amorphous indium gallium zinc oxide with an atomic ratio of In:Ga:Zn = 1:3:6, O atom (neighbours Zn at 1.88 Å (which has 3 O), Zn at 1.89 Å (4 O), In at 2.04 Å (5 O); 2.84 Å from the defect) at an O vacancy (charge +1; the missing O was bonded to 4 Zn; nearest metals Zn at 1.8 Å, Zn at 2.1 Å, Zn at 2.7 Å, Zn at 2.8 Å and Ga at 3.5 Å) by LAK on r2SCAN geometries (remark: a learned potential made the glass; this form is never the stable one in HSE06) => s-channel spin population in the atom's projector augmented-wave sphere 0.005 electrons, spin-up minus spin-down p occupancy of the atom's PAW sphere 0.039 electrons
amorphous indium gallium zinc oxide with an atomic ratio of In:Ga:Zn = 1:1:2, Ga atom (neighbours O at 1.79, 1.82 and 1.84 Å; nearest metal Ga at 2.90 Å; 2.04 Å from the defect) at an O vacancy (charge +1; the missing O was bonded to 2 Ga and 1 Zn; nearest metals Ga at 1.6 Å, Ga at 2.0 Å, Zn at 2.3 Å, Zn at 3.5 Å and Ga at 3.6 Å) by LAK on r2SCAN geometries (remark: a learned potential made the glass; this form is never the stable one in HSE06) => s-channel spin population in the atom's projector augmented-wave sphere 0.007 electrons, spin-up minus spin-down p occupancy of the atom's PAW sphere 0.028 electrons, on-site d spin population (PAW sphere) 0.013 electrons
amorphous In-Ga oxide (In:Ga = 3:1), O atom (neighbours Ga at 1.89 Å (which has 3 O), In at 2.17 Å (5 O), In at 2.24 Å (6 O), In at 2.26 Å (6 O); 2.8 Å from the defect) at an O vacancy (charge +1; the missing O was bonded to 2 In and 2 Ga; nearest metals Ga at 1.8 Å, Ga at 2.2 Å, In at 2.5 Å, In at 2.6 Å and In at 3.6 Å) by r2SCAN (remark: a learned potential made the glass; it may ionize in a larger cell; this form is never the stable one in HSE06) => s-channel spin population in the atom's projector augmented-wave sphere 0.006 electrons, spin-up minus spin-down p occupancy of the atom's PAW sphere 0.036 electrons
amorphous indium gallium zinc oxide with an atomic ratio of In:Ga:Zn = 3:1:2, O atom (neighbours Zn at 2.12 Å (which has 5 O), In at 2.14 Å (6 O), In at 2.23 Å (4 O), In at 2.25 Å (6 O); 3.32 Å from the defect) at an O vacancy (charge +1; the missing O was bonded to 2 In, 1 Ga and 1 Zn; nearest metals In at 1.7 Å, In at 1.9 Å, Ga at 2.2 Å, Zn at 3.0 Å and Ga at 3.4 Å) by r2SCAN (remark: a learned potential made the glass; it may ionize in a larger cell; this form is never the stable one in HSE06) => s-channel spin population in the atom's projector augmented-wave sphere 0.005 electrons, spin-up minus spin-down p occupancy of the atom's PAW sphere 0.044 electrons
low-density amorphous structure of InGaZnO4 at 5.53 grams per cubic centimetre, In atom (neighbours O at 2.01, 2.16, 2.17, 2.22 and 2.29 Å; nearest metal In at 3.25 Å; 4.72 Å from the defect) at an O vacancy holding one H (charge 0; as H on metal; the missing O was bonded to 2 In and 1 Ga; nearest metals Ga at 1.7 Å, In at 2.6 Å, Ga at 2.9 Å, Zn at 3.2 Å and Ga at 3.5 Å) by r2SCAN (remark: a learned potential made the glass; it may ionize in a larger cell; this form is never the stable one in HSE06) => s-channel spin population in the atom's projector augmented-wave sphere 0.005 electrons, spin-up minus spin-down p occupancy of the atom's PAW sphere 0.002 electrons, on-site d spin population (PAW sphere) 0.000 electrons
amorphous In-Ga-Zn oxide (In:Ga:Zn = 2:3:1), Ga atom (neighbours O at 1.80, 1.87, 1.87 and 1.89 Å; nearest metal Ga at 3.11 Å; 4.17 Å from the defect) at an O vacancy (charge +1; the missing O was bonded to 2 In, 1 Ga and 1 Zn; nearest metals In at 1.9 Å, Zn at 2.2 Å, In at 2.4 Å, Ga at 2.6 Å and Ga at 3.7 Å) by LAK on r2SCAN geometries (remark: a learned potential made the glass; it may ionize in a larger cell; this form is never the stable one in HSE06) => s-channel spin population in the atom's projector augmented-wave sphere 0.004 electrons, spin-up minus spin-down p occupancy of the atom's PAW sphere 0.003 electrons, on-site d spin population (PAW sphere) 0.001 electrons
amorphous In-Ga-Zn oxide (In:Ga:Zn = 1:4:1), Zn atom (neighbours O at 1.90, 1.99, 2.01 and 2.13 Å; H at 1.74 Å; nearest metal Zn at 2.96 Å; 1.74 Å from the defect) at interstitial H (charge 0; as H on metal; nearest metals Zn at 1.7 Å, Zn at 1.8 Å, Ga at 2.9 Å, Ga at 3.0 Å and In at 3.1 Å) by LAK on r2SCAN geometries (remark: a learned potential made the glass; the structure isn't a minimum in HSE06; this form is never the stable one in HSE06) => s-channel spin population in the atom's projector augmented-wave sphere -0.011 electrons, spin-up minus spin-down p occupancy of the atom's PAW sphere 0.005 electrons, on-site d spin population (PAW sphere) 0.082 electrons
a-GaZnO (Ga:Zn = 1:1), Ga atom (neighbours O at 1.80, 1.84, 1.84 and 1.85 Å; nearest metal Zn at 2.79 Å; 3.42 Å from the defect) at an O vacancy holding one H (charge 0; as H on metal; the missing O was bonded to 1 Ga and 3 Zn; nearest metals Zn at 1.7 Å, Zn at 2.0 Å, Ga at 2.2 Å, Zn at 2.7 Å and Ga at 3.3 Å) by r2SCAN (remark: a learned potential made the glass; this form is never the stable one in HSE06) => s-channel spin population in the atom's projector augmented-wave sphere -0.002 electrons, spin-up minus spin-down p occupancy of the atom's PAW sphere -0.003 electrons, on-site d spin population (PAW sphere) 0.000 electrons
a-GaZnO (Ga:Zn = 1:2), O atom (neighbours Ga at 1.81 Å (which has 4 O), Zn at 1.86 Å (2 O), Zn at 1.96 Å (4 O); 5.73 Å from the defect) at an O vacancy holding one H (charge 0; as H on metal; the missing O was bonded to 1 Ga and 2 Zn; nearest metals Ga at 1.8 Å, Zn at 1.9 Å, Zn at 2.1 Å, Zn at 3.0 Å and Ga at 3.4 Å) by LAK on r2SCAN geometries (remark: a learned potential made the glass; this form is never the stable one in HSE06) => s-channel spin population in the atom's projector augmented-wave sphere 0.005 electrons, spin-up minus spin-down p occupancy of the atom's PAW sphere 0.052 electrons
am-Ga2O3, Ga atom (neighbours O at 1.89, 1.92 and 2.01 Å; nearest metal Ga at 2.89 Å; 1.85 Å from the defect) with the most spin in its sphere at an O vacancy (charge +1; the missing O was bonded to 2 Ga; nearest metals Ga at 1.9 Å, Ga at 2.9 Å, Ga at 3.1 Å, Ga at 3.4 Å and Ga at 3.5 Å) by LAK on r2SCAN geometries (remark: a learned potential made the glass; this form is never the stable one in HSE06) => s-channel spin population in the atom's projector augmented-wave sphere 0.242 electrons, spin-up minus spin-down p occupancy of the atom's PAW sphere 0.131 electrons, on-site d spin population (PAW sphere) -0.006 electrons
a-InGaO (In:Ga = 1:2), Ga atom (neighbours O at 1.86, 1.88 and 1.89 Å; nearest metal Ga at 3.05 Å; 1.75 Å from the defect) with the most spin in its sphere at an O vacancy (charge +1; the missing O was bonded to 1 In and 2 Ga; nearest metals Ga at 1.8 Å, Ga at 1.9 Å, In at 2.0 Å, Ga at 3.0 Å and Ga at 3.3 Å) by LAK on r2SCAN geometries (remark: a learned potential made the glass; this form is never the stable one in HSE06) => s-channel spin population in the atom's projector augmented-wave sphere 0.101 electrons, spin-up minus spin-down p occupancy of the atom's PAW sphere 0.085 electrons, on-site d spin population (PAW sphere) 0.009 electrons
amorphous indium gallium zinc oxide with an atomic ratio of In:Ga:Zn = 2:1:2, In atom (neighbours O at 2.09, 2.17, 2.18, 2.19, 2.23 and 2.25 Å; nearest metal Zn at 3.02 Å; 5.12 Å from the defect) at an O vacancy (charge +1; the missing O was bonded to 2 Ga and 1 Zn; nearest metals Ga at 1.6 Å, Zn at 2.2 Å, Ga at 2.7 Å, Zn at 2.9 Å and Ga at 3.4 Å) by LAK on r2SCAN geometries (remark: a learned potential made the glass; this form is never the stable one in HSE06) => s-channel spin population in the atom's projector augmented-wave sphere 0.001 electrons, spin-up minus spin-down p occupancy of the atom's PAW sphere 0.001 electrons, on-site d spin population (PAW sphere) 0.000 electrons
amorphous In-Ga-Zn oxide (In:Ga:Zn = 1:3:2), O atom (neighbours Ga at 1.84 Å (which has 4 O), Ga at 2.05 Å (6 O), In at 2.16 Å (5 O); 3.23 Å from the defect) at an O vacancy (charge +1; the missing O was bonded to 1 In and 2 Zn; nearest metals In at 2.0 Å, Zn at 2.0 Å, Zn at 2.5 Å, In at 3.4 Å and In at 3.4 Å) by r2SCAN (remark: a learned potential made the glass; this form is never the stable one in HSE06) => s-channel spin population in the atom's projector augmented-wave sphere 0.004 electrons, spin-up minus spin-down p occupancy of the atom's PAW sphere 0.046 electrons
amorphous In-Ga-Zn oxide (In:Ga:Zn = 2:1:1), Zn atom (neighbours O at 1.97, 2.01, 2.03 and 2.18 Å; nearest metal Ga at 2.98 Å; 2.59 Å from the defect) at interstitial H (charge 0; as H on metal; nearest metals Ga at 1.9 Å, Zn at 2.6 Å, Ga at 2.7 Å, Ga at 2.8 Å and In at 2.9 Å) by r2SCAN (remark: a learned potential made the glass; this form is never the stable one in HSE06) => s-channel spin population in the atom's projector augmented-wave sphere -0.002 electrons, spin-up minus spin-down p occupancy of the atom's PAW sphere -0.003 electrons, on-site d spin population (PAW sphere) 0.001 electrons
amorphous indium gallium zinc oxide with an atomic ratio of In:Ga:Zn = 3:2:1, O atom (neighbours Ga at 1.84 Å (which has 4 O), Ga at 1.88 Å (4 O), Zn at 2.02 Å (5 O); H at 2.22 Å; 2.22 Å from the defect) at interstitial H (charge 0; as H on metal; nearest metals Zn at 1.7 Å, Zn at 2.3 Å, Ga at 2.9 Å, Ga at 3.2 Å and Ga at 3.3 Å) by r2SCAN (remark: a learned potential made the glass; the structure isn't a minimum in HSE06; this form is never the stable one in HSE06) => s-channel spin population in the atom's projector augmented-wave sphere 0.005 electrons, spin-up minus spin-down p occupancy of the atom's PAW sphere 0.092 electrons
a-GaZnO (Ga:Zn = 5:1), O atom (neighbours Ga at 1.87 Å (which has 4 O), Ga at 1.88 Å (4 O), Ga at 1.89 Å (4 O); 2.96 Å from the defect) at an O vacancy holding one H (charge 0; as H on metal; the missing O was bonded to 2 Ga and 1 Zn; nearest metals Ga at 1.8 Å, Zn at 2.0 Å, Ga at 2.2 Å, Ga at 2.6 Å and Ga at 2.8 Å) by r2SCAN (remark: a learned potential made the glass; this form is never the stable one in HSE06) => s-channel spin population in the atom's projector augmented-wave sphere 0.010 electrons, spin-up minus spin-down p occupancy of the atom's PAW sphere 0.033 electrons